Calculated properties

With G0W0 with spin-orbit coupling, we obtain for Sr₈Be₂GeSi₅O₁₆(BO₃)₄ (space group P2) a calculated band gap of 7.6 eV.

Calculations on BaAg6Mg2Ge4O12 (space group C2/m) with r2SCAN, from the optical spectrum yield an intraband plasma energy ħω_p of 3.50 eV.

Calculations on AlB₂ (space group P6/mmm) with r2SCAN yield a phonon-limited resistivity at 300 K along the most conductive direction (r2SCAN) of 3.53 micro-ohm cm, a r2SCAN electrical resistivity anisotropy ratio (max/min) of 1.19, a r2SCAN electron-phonon resistivity at 77 K in the Ziman approximation of 0.11 micro-ohm cm, a phonon-limited (1/ρ)(dρ/dT) at T = 300 K from r2SCAN of 0.551 % per K, a τ_Drude (300 K, r2SCAN) of 14.6 fs and a Drude plasma frequency calculated with r2SCAN of 9.19 eV.

Calculations on Mn₂PtO₆ (space group Pnnm) with r2SCAN+U yield a largest atomic magnetic moment of 2.54 μ_B, a μ_0M of 0.00 T and an energy advantage of parallel spin alignment over the best alternative arrangement of -25.3 meV per magnetic atom.